formula	space group	case	functional	remark	result	experimental value
CsHgAlF6	P312	neutral H interstitial, 27-atom cell	DD-RSH-CAM	doubtful	calculated largest Eg near the Fermi energy 4.476 eV	-
Re2 S1 Se2 Te1	P-1, No. 2	-	HSE06+D3(BJ)	-	calculated largest Eg near the Fermi energy 1.062 eV; calculated gap between the highest occupied and lowest unoccupied levels 1.062 eV	-
Cd2 Mg1 Se2 Te1	P3m1, No. 156	neutral antisite selenium on the tellurium sublattice (SeTe), supercell of 24 atoms	r²SCAN0	-	calculated largest Eg near the Fermi energy 2.285 eV; calculated gap between the highest occupied and lowest unoccupied levels 2.285 eV	-
InGa4Al2As7	R3m	neutral Al-on-Ga antisite (site 4 of 4), 42-atom cell	PBE0	-	calculated largest Eg near the Fermi energy 1.776 eV; calculated gap between the highest occupied and lowest unoccupied levels 1.776 eV	-
monoclinic sodium hexafluorovanadate(III)	-	magnesium-on-vanadium substitution (Mg_V), 1 out of 4	GGA-PBEsol	-	calculated largest Eg near the Fermi energy 3.301 eV; calculated gap between the highest occupied and lowest unoccupied levels 0.000 eV	-
alpha-divanadium pentoxide	Pmmn, No. 59	gallium-on-vanadium substitution (Ga_V), 1 out of 8	OFR2	doubtful	calculated largest Eg near the Fermi energy 0.568 eV	undoped V2O5 (orthorhombic, Pmmn): optical gap 2.2 eV (single crystal, optical absorption edge)
Co1 F6 Sn1	R-3, No. 148	copper-on-cobalt substitution (CuCo), 1 out of 4	HSE06 hybrid DFT	doubtful	calculated largest Eg near the Fermi energy 2.731 eV	-
Au1 Cl1 Cs1 Rb1	R3m, No. 160	-	r²SCAN+SOC	-	calculated largest Eg near the Fermi energy 3.099 eV; calculated gap between the highest occupied and lowest unoccupied levels 3.099 eV	-
Ag2 Be1 Se4 Sn1	I-4, No. 82	bismuth-on-selenium substitution (BiSe), 1 out of 16	HSE06 hybrid DFT	-	calculated largest Eg near the Fermi energy 0.624 eV; calculated gap between the highest occupied and lowest unoccupied levels 0.624 eV; net spin magnetisation per cell 1 μB; largest local spin magnetic moment μ_spin 0.217 μB	-
Cr1 F1 O4 Y1	C2/m, No. 12	neutral oxygen vacancy (VO) (site 1 of 3), supercell of 28 atoms	GGA-PBEsol	doubtful	calculated largest Eg near the Fermi energy 1.360 eV	-
O5 Pb3 Ti1	P2_1, No. 4	silver-on-lead substitution (AgPb) (site 2 of 3), doped with 8.33% silver	r2SCAN meta-GGA	-	calculated largest Eg near the Fermi energy 2.312 eV; calculated gap between the highest occupied and lowest unoccupied levels 0.735 eV	-
2H-BaNiO3	P63/mmc	Be substituting for Ni, 1 in 6	r2SCAN meta-GGA	-	calculated largest Eg near the Fermi energy 1.004 eV; calculated gap between the highest occupied and lowest unoccupied levels 0.472 eV	-
ordered Ge0.2Si0.8	I4_1/amd, No. 141	tin-on-germanium substitution (SnGe), 1 out of 10	HSE06 hybrid DFT	-	calculated largest Eg near the Fermi energy 1.021 eV; calculated gap between the highest occupied and lowest unoccupied levels 1.021 eV	Ge0.2Si0.8 (alloy, amorphous): optical gap 1.62 eV (film, hydrogenated (a-Si1-xGex:H), glow discharge)
Cd1 K2 O2	Pbcn, No. 60	-	HSE06 hybrid DFT	-	calculated largest Eg near the Fermi energy 2.695 eV; calculated gap between the highest occupied and lowest unoccupied levels 2.695 eV	-
Ag1 Au1 C4 N4	P2/c, No. 13	copper-on-silver substitution (CuAg), 1 out of 4	DD-r²SCANH	-	calculated largest Eg near the Fermi energy 4.800 eV; calculated gap between the highest occupied and lowest unoccupied levels 4.800 eV	-
CsAlSe2	Ama2	-	HSE06 hybrid DFT	-	calculated largest Eg near the Fermi energy 3.706 eV; calculated gap between the highest occupied and lowest unoccupied levels 3.706 eV	-